r2SCAN on r2SCAN+rVV10 geometries predicts that a free-standing (001) film of 6 cation layers cut from polar orthorhombic (Pca21) HfO2 (polar axis c, 1×2 cell, with 2 × (OH⁻ added on the positive face and H⁺ added on the negative face), doped with 2 Lu for Hf and 1 O vacancy per 52 Å² cell, dopants in the outermost cation layer at the polarization's negative face) (remark: the same calculation in r2SCAN+rVV10 missed its lab check; includes a rearrangement of a face with the dopants in the middle) has a Lu segregation energy from the middle of the slab, negative values favourable of -0.138 eV per Lu. r2SCAN+rVV10 gives a free-standing (100) film of 6 cation layers cut from polar orthorhombic (Pca21) Hf0.5Zr0.5O2 (polar axis c, Hf and Zr in alternate planes, 1×2 cell, bare, doped with 2 Lu for Hf and 1 O vacancy per 51 Å² cell, dopants in the outermost cation layer at the face with the lower vacuum level before doping) (remark: this method missed its lab check; the doped film is only metastable; includes a rearrangement of a face with the dopants in the middle) a Lu segregation energy from the middle of the slab, negative values favourable of -0.338 eV per Lu.